Simulation summary

| Crystal | Symmetry | Case | Theory | Result |
|---|---|---|---|---|
| Sc3Co2Si3 | Cmcm | at 2.5 GPa | PBEsol | volume 14.9 Å³/atom |
| Re1 Se2 Te2 W1 | P-6m2 | - | PBE | density of states within about 0.2 eV of the Fermi level 0.429 states/eV per atom |